{"compound": "clean W(110) vs. a-Si₃N₄ bearing 4.3 NH₂/nm² and 4.3 NH/nm²", "system": "initial uptake of HfCl4 after the inhibitor trichloro(propyl)silane (100 Pa; a full layer wherever it stays), under 10 Pa of precursor", "method": "transition-state theory on r²SCAN+rVV10 (no better than guessing on published processes)", "remark": "this method missed its lab check on sticking probabilities; first steps on ideal surfaces, not a film's selectivity; one patch of a glass that a learned potential made; the slab has a lower form; this approach missed its lab check on selectivity; uptake on Si3N4 may be too high; uptake on W(110) is rough", "log10 of the uptake selectivity for W(110) over Si₃N₄ (ratio of rates) at 150 °C": 22.2, "log10 of the uptake selectivity for W(110) over Si₃N₄ (ratio of rates) at 250 °C": 19.0}